r2SCAN+rVV10 run on regular Si-N bond near the interface of nitrided SiO2 on 4H-SiC(11-20), 0.8 Å into the 4H-SiC from interface 1, total charge 0, reaction: among the atoms of Si-N + H2O, a step that breaks Si-O and O-H and forms Si-O, Si-O and N-H (remark: one path at one site in one model; a more direct path may be much lower; not checked against measurements) finished: forward reaction barrier = 1.87 eV, back-reaction barrier, Eb,rev = 1.28 eV